First-principles data

We ran TASK on a (1 1 0)-oriented YAuAgAl surface (F-43m) (4.8-Å-thick slab) and found that its workfunction is 2.9 eV.
When neutral tin on the copper site (SnCu) in a sheet of Cu2SnBr6 (36 atoms per supercell) is calculated with LDA (remark: doubtful), the workfunction is 5.7 eV.
We ran HSE06 on a (1 1 1)-oriented Cr surface (Pm-3n) (5.5-Å-thick slab) and found that its workfunction is 3.7 eV. In experiments on Cr (Im-3m), the work function is 4.5 eV (approximate).
We ran r2SCAN on the (111) surface of WFe3 (Pm-3m) (6.2 Å film) (remark: doubtful) and found that its workfunction is 5.1 eV.